SnHf3O8 (P3m1) | LDA | density: 3.728 g/cm³ | mean distance to the nearest neighbour: 1.917 Å | lattice constant a: 6.271 Å | lattice constant c: 10.23 Å | mean distance from the Hf site to its 4 nearest neighbours: 1.920 Å
Mg5Zn2S7 (Immm) | r2SCAN | density: 3.296 g/cm³ | mean distance to the nearest neighbour: 2.565 Å | lattice constant a: 3.647 Å | lattice constant b: 5.162 Å | lattice constant c: 25.51 Å | mean distance from the S site to its 6 nearest neighbours: 2.579 Å